Computed values

formula  symmetry  system  theory  result
C4H10N2O4  Pccn  -  HISS  CBM effective mass 2.71 m₀
C7Br9N  Fdd2  -  vdW-DF-cx  theoretical energy band gap 2.77 eV
Zr3ZnIn2  P4/mmm  -  DFT (LDA)  V/N 19.3 Å^3/atom
HfSSe  -  sheet  LDA+SOC  theoretical energy band gap 0.60 eV